Computed values

Tl2InTaSe4 (No. 121)
functional: r²SCAN+rVV10
atomic volume: 30 Å3/atom

SnTa2O6 (Cm)
functional: DFT-r2SCAN
incompressibility: 76 GPa

PbTiMoO6 (No. 143)
functional: r²SCANh
calculated band gap E_g: 3.1 eV

Cs3GaOS2 (No. 14)
functional: DFT-r2SCAN
E_form: -1.5 eV/atom

CsTlBa2V2O8 (P21), (101) surface
functional: DFT-r2SCAN
VBM depth below vacuum: 5.4 eV

ScIr2Al (Fm-3m), (100) surface
functional: DFT-PBEsol
work function φ: 4.2 eV

hexagonal ammonium fluoride
functional: DFT-r2SCAN
first peak position above the first inflection point: 2.6 eV

Zn2BiSb3 (No. 14)
functional: strained cells' stresses (r²SCAN)
AMSET input longitudinal modulus: 72 GPa